* wurtzite AlN in P63mc, interstitial O, charge -1, spin 1/2, about Cs symmetry, nucleus: Al with 5 N at 1.92 to 2.05 Å, 2.05 Å from the atom with the most spin: DD-PBE0 on HSE06 geometries (remark: this charge is never the stable one; the isotropic part lacks core polarization) isotropic ²⁷Al HFCC -16.8 MHz, ²⁷Al anisotropic hyperfine constant b (A∥ = a + 2b) 5.10 MHz
* gas-phase dissociative ionization e⁻ + AlMe3(NHMe2) → AlMe3⁺ + HNMe2 + 2 e⁻: B2GP-PLYP-D3(BJ)//ωB97X-D3(BJ) (remark: not checked against measurements) thermodynamic threshold energy at 0 K 10.03 eV
* bare a-HfO2, reaction MoCl5 → MoCl4* + Cl* at a full inhibitor layer of aniline (bound by aniline → C6H6N* + H*; 1.7 per nm²), less one molecule per cell,, 1.19 nm² cell: r2SCAN+rVV10 (remark: one patch of a glass that a learned potential made; the reference layer relaxed to a lower form) reacting Mo-O distance at the transition state 2.85 Å, reacting Cl-Hf distance at the transition state 2.55 Å, reacting Mo-Cl distance at the transition state 2.51 Å, reacting O-Hf distance at the transition state 2.07 Å
* (B, Gd)-codoped w-AlN with B on 4.17% and Gd on 4.17% of cation sites, stress-free, one quasi-random Al44B2Gd2N48 cell: r2SCAN (remark: not checked against measurements) unit-cell parameter a 3.116 Å, unit-cell dimension along the c axis 4.989 Å
* Pca2₁ ZrO2 with 6.25% Ge on the cation sites, (111) film at +2% biaxial strain, one quasi-random Zr30Ge2O64 cell, uniform polarization reversal with the polar and spacer layers swapping roles: r2SCAN (remark: not checked against measurements; the polar phase is strongly distorted) activation barrier for ferroelectric switching 5.2 meV per formula unit, reaction energy of polarization switching, E_final − E_initial, without dopant rearrangement 0.0 meV per formula unit, switched charge density along c divided by two (P_s) 31.9 μC cm⁻²
* an N dangling bond (backed by two Si) near the interface of nitrided SiO2 on Si(001), 1.9 Å into the amorphous SiO2 from interface 2, total charge 0, reaction: N-H + H′2 → N-H′ + HH′: r2SCAN+rVV10 (remark: one path at one site in one model; the same calculation in HSE06 missed its lab check) forward reaction barrier 3.53 eV, energy of the transition state relative to the final state 3.53 eV, total-energy change from initial to final state 0.00 eV
* PbCdCa in P-62m, No. 189, r2SCAN structure: PBEsol G/A (ballistic) across (0001) 0.157 ×10¹⁵ S/m², G/A (ballistic) across (10-10) 0.180 ×10¹⁵ S/m², G/A (ballistic) across (11-20) 0.176 ×10¹⁵ S/m², G/A (ballistic) across (10-11) 0.176 ×10¹⁵ S/m²
* GaF3(01-12) with a single extra GaF3 formula unit, reaction Ga* + F* + Sn(acac)2(g) → Ga(acac)* + SnF(acac)(g) at the added Ga atom (originally bonded to 6 F), 2.01 nm² cell: rev-vdW-DF2//r2SCAN+rVV10 (remark: not checked against measurements) reaction energy of ligand uptake -0.95 eV
* the reaction Al(C2H5)3Cl* + Ti(N(CH3)2)2Cl* → Ti(N(CH3)2)2(C2H5)Cl* + Al(C2H5)2Cl* on Al-terminated Al3Ti(110): RPBE//rev-vdW-DF2 (remark: only an estimate, as no saddle converged) E_a relative to separately adsorbed reactants 1.49 eV
* beta-Ga2O3 in C2/m, No. 12, Mg–H complex (Mg_Ga–H_i), in its lowest form at each charge: HSE06 (remark: the supercell may bias an open shell's anisotropy; not checked against measurements) ε(+1/0) − E_VBM at ΔV/V = -1.5% (hydrostatic) 0.481 eV, ε(+1/0) − E_VBM at ΔV/V = +1.5% (hydrostatic) 0.525 eV, thermodynamic transition level ε(+1/0) relative to the valence band maximum under -2% biaxial strain in the (001) plane 0.478 eV, thermodynamic transition level ε(+1/0) relative to the valence band maximum under +2% biaxial strain in the (001) plane 0.425 eV, CTL (+1/0) referenced to the valence band edge at -1% strain, uniaxial loading along [100] 0.507 eV, CTL (+1/0) referenced to the valence band edge at +1% strain, uniaxial loading along [100] 0.497 eV
* pseudomorphic Os on bare TiN(111), ending in Ti, 3 monolayers: r2SCAN+rVV10 (remark: the slab's magnetism may be an artefact) electronic work function (EWF) 4.97 eV, minimum first-layer–substrate Ti distance 2.76 Å, Bader partial charge per atom in the first layer -0.70 e, absolute Hirshfeld spin moment per atom of the top layer 0.00 μB, top-layer d-band center, ε_d − E_F -1.56 eV
* overall ALD reaction Ru(CH2CHCHCH2)(CO)3(g) + 11 O3(g) → Ru(s) + 7 CO2(g) + 3 H2(g) + 11 O2(g): ωB97M(2) with measured sublimation enthalpies (remark: the same calculation in ωB97M-V missed its lab check) change in enthalpy on reaction, ΔH, at 298 K -44.08 eV
* zinc-blende Si0.5Ge0.5 in F-43m, No. 216, Fe in an interstitial position (Fe_i), an ordered alloy, charge 0, spin 1, about Td symmetry, nucleus: Si with 4 Ge at 2.40 Å, 8.2 Å from the atom with the most spin, mean of 24 alike: PBEsol on HSE06 geometries spin-up minus spin-down electron count in the atom's Voronoi cell -0.001 electrons
* a 4-atom Au cluster on bare GaAs(110), unreacted with the surface: PBEsol (remark: the same calculation in r2SCAN+rVV10 missed its lab check; the flat form isn't level) energy of the heaped or upright form less the flat-lying form 0.66 eV
* amorphous SiO2 with 4.1 OH groups/nm², surface Si atom (bonded to 3 O, and to O of the adsorbate; 1.7 Å below the adsorbate-free surface's top heavy atom) beside reacted SO2 (inserted into a surface Si-O bond), coverage 0.69 per nm²: PBEsol ΔSCF on r2SCAN+rVV10 geometries (remark: its lab check passed, but had no case like this; one small patch, and a learned potential made the glass; the surface is metastable, as it has a lower form; other products may be lower) Si 2p3/2 core-electron binding energy (CEBE) from the adsorbate-free substrate's vacuum level on a scale anchored to one measured line 108.84 eV, Si 2p3/2 CLS relative to the substrate component 0.25 eV
* (0001)-oriented LaF3 surface, ligand transfer F* + Hacac → acac* + HF, which hands acac to a top La atom (originally bonded to 9 F), 1.33 nm² cell: ωB97M-V//r2SCAN+rVV10 (remark: not checked against measurements) adsorption energy of the reactant in the initial state, negative when bound -1.38 eV, ΔE_rxn (separated reactants → separated products, lowest-energy surface configuration found) -0.13 eV
* amorphous indium zinc oxide with an atomic In:Zn ratio of 1:1, O atom (neighbours Zn at 2.00 Å (which has 4 O), Zn at 2.01 Å (4 O), In at 2.09 Å (5 O), In at 2.25 Å (6 O)), defect-free, quenched sample 4, 1 eV broadening, energy scale calibrated to ZnO's measured peak: r2SCAN with half a core hole (remark: such values missed their lab check; a learned potential made the glass) photon energy at which the O K-edge absorption cross section first reaches 0.25 Mb 531.65 eV, centroid energy of the O K-edge absorption spectrum between 528 and 548 eV 538.53 eV, oxygen K-edge absorption peak energy (1st of 3 peaks) 535.2 eV, absorption peak position E_peak at the O K edge (peak 2 of 3) 538.2 eV, energy position of peak 3 of 3 in the O K-edge absorption spectrum 545.4 eV
* gas-phase addition pathway from OsO4 + HCHO to OsO2(HCOO)(OH): r2SCAN-D4//ωB97X-D3(BJ) (remark: not checked against measurements) enthalpy barrier at 298 K with respect to the free reactants on the singlet potential energy surface 64.9 kJ/mol
* wurtzite-phase Al0.75Sc0.25N (0001) layer between two grounded B-terminated TiB2 (0001) contacts, 8 cation planes thick, ordered alloy with zigzag chains of the rarer cation, AlB2-type TiB2 strained to fit the film, abrupt single-domain model: PBEsol on r2SCAN+rVV10 geometries (remark: the same calculation in HSE06 missed its lab check; the electrode is strained by up to 6.8%) n-type Schottky barrier with polarisation pointing away from the interface 1.12 eV, Φ_n (P pointing toward the interface) 2.34 eV, E_F − E_V at the interface that the polarisation points away from 2.64 eV, p-type Schottky barrier with polarisation pointing towards the interface 1.41 eV
* Sb substituting for Si at the Σ3 (111)[1-10] symmetric tilt boundary in fluorite NiSi2, one solute atom per 0.88 nm²: r2SCAN (remark: not checked against measurements) ΔE_seg for the lowest-energy segregation site, bulk NiSi2 substitutional reference (negative = attractive) -1.89 eV
* parallel WSe2 bilayer whose stacking order changes from AbA BcB to AbA CaC as one layer slides over the other, at +4% biaxial strain, sites lettered from the bottom, anions in capitals: LDA (remark: not checked against measurements; the LDA lacks long-range dispersion) binding energy between the layers 13.22 meV Å⁻²
* beta-Si3N4, C–C complex (CN–CSi), charge +1, on the N site with 3 Si at 1.73 Å, atom: Si with 3 N at 1.72 to 1.74 Å and 1 C at 1.93 Å, 1.9 Å from the defect: PBEsol ΔSCF on r2SCAN geometries (remark: such values missed their lab check; the frozen core may make Si's shifts 10 to 20% too large) Si 2p core-level shift (CLS) referenced to the ideal bulk crystal 0.29 eV
* clean Si0.25Ge0.75(001)-2×1, band of the Si-Si stretch of SiH2 bonded to two Si (mixed with the Si-Si stretch of SiH3 bonded to Si; motion of the slab's own bonds; one mode per cell) at the reacting site after the step Si2H6(g) → Si2H5* + H* (at the two atoms of one dimer (bare Si and bare Si)), 2.5 nm² cell: PBEsol (remark: not checked against measurements; the product may have lower forms; rough, from few k-points) I_IR per cell (in-plane, x + y) 28 km/mol
* a Ga vacancy with added 3 H near the interface of amorphous Al2O3 on amorphous InGaZnO4, 0.4 Å into the amorphous InGaZnO4 from interface 1: HSE06 (remark: one site in one model; a metastable level; this method missed its lab check) (+2/+1) charge transition level above the VBM of amorphous InGaZnO4 1.49 eV, (+1/0) charge transition level above the VBM of amorphous InGaZnO4 0.54 eV
* In-Ga-Zn oxide (amorphous, 4:1:1 metal atomic ratio), O atom (bonded to 4 In; to 3 In without the defect; 3.56 Å from the defect) at an O vacancy (charge +2; the missing O was bonded to 3 In and 1 Zn; nearest metals Zn at 2.1 Å, In at 2.4 Å, In at 2.7 Å, In at 2.8 Å and Ga at 3.2 Å): HSE06 on r2SCAN geometries (remark: such values missed their lab check; a learned potential made the glass; includes a lasting rearrangement of the glass) ¹⁷O NMR quadrupolar coupling parameter C_Q -1.54 MHz
* aqueous cleavage of the Ge-O bond of Ge(GeH3)3-OH (a cluster model of germanium) by H2O2 (keeping its O-O bond), 3 further explicit waters, etchant at 1 mol/L, associative path: ωB97M-V/SMD//B3LYP-D4 (remark: this method missed its lab check) gas-phase electronic component of the free-energy barrier at 25 °C 17.8 kJ/mol, implicit solvation contribution to the free energy barrier at 25 °C 27.8 kJ/mol, zero-point vibrational energy (ZPVE) contribution to the Gibbs energy of activation at 25 °C -2.0 kJ/mol, thermal correction to ΔH‡ at 25 °C (ZPE not included) -4.7 kJ/mol, entropic barrier −TΔS‡ at 25 °C 65.5 kJ/mol
* gas-phase reaction MoO2Br2 + Si(OCH3)(OSiH3)3 → MoO(OSi(OSiH3)3)(CH3O)Br2, second reactant: a molecular model of a methoxy group; surface modeled: silica: transition-state theory with Eckart tunneling on PW6B95-D3(BJ)//ωB97X-D3(BJ) (remark: not checked against measurements; part of the path wasn't followed, so the barrier may be higher) log10 k_HPL at 100 °C (k in cm³/molecule/s) -22.6, log10 k_HPL at 200 °C (k in cm³/molecule/s) -21.6, log10 k_HPL at 300 °C (k in cm³/molecule/s) -20.9, log10 k_HPL at 400 °C (k in cm³/molecule/s) -20.4
* O-vacancy defect near the interface of an amorphous Al2O3 film on amorphous In3GaZn2O8, 0.4 Å into the amorphous In3GaZn2O8 from interface 1, total charge +2, reaction: H in the O vacancy + H on a nearby anion → the vacancy + H2: r2SCAN + harmonic transition-state theory (remark: one path at one site in one model; only H's modes are counted; no tunnelling; not checked against measurements) forward H/D kinetic isotope effect at 125 °C 4.1, forward H/D kinetic isotope effect at 400 °C 2.5, ratio of reverse rate constants for H and D, k_r(H)/k_r(D), at 125 °C 2.7, ratio of reverse rate constants for H and D, k_r(H)/k_r(D), at 400 °C 2.2
* reaction 69/4 Mo3Si(s) + Mo(C6H6)2(g) → 23/4 Mo5Si3(s) + 12 Mo2C(s) + 6 H2(g): rev-vdW-DF2 (remark: this method missed its lab check, putting depositions too far uphill) ΔE_rxn (electronic) -4.73 eV, ΔG at 200 °C with each gas at 1 bar -9.31 eV, ΔG at 300 °C with each gas at 1 bar -9.95 eV, ΔG at 400 °C with each gas at 1 bar -10.61 eV
* one added water molecule (whole or as two hydroxyls) in amorphous Ga-Zn oxide (Ga:Zn = 1:1), at a site beside a void where it rests at charge 0 as two hydroxyls, with O bonded to Ga at 2.01 Å, Zn at 2.10 Å, Ga at 2.14 Å, and O bonded to Ga at 2.01 Å, Zn at 2.04 Å, Fermi level at the conduction band minimum, against water vapour: DD-PBE0 (remark: a learned potential made the glass; not checked against measurements, and a related check on crystals missed; without dispersion; one site in one model) defect formation energy, q = 0 -0.29 eV
* freestanding 2H-phase MoS2 monolayer with one S atom replaced by Mo under 2% in-plane biaxial tension: HSE06 (remark: not checked against measurements) energy of formation of the charge-neutral defect, using elemental bcc Mo and α-phase S as references 5.10 eV, zero-charge formation energy in Mo-rich growth conditions 3.66 eV, zero-charge formation energy in S-rich growth conditions 7.99 eV
* clean Si(001) 2×1, reaction S (adatom) + Si (top layer) → S (top layer) + Si (adatom) (incorporation of an adatom), 2.36 nm² cell: rev-vdW-DF2//r2SCAN+rVV10 (remark: not checked against measurements) energy of incorporation, negative when favorable 0.42 eV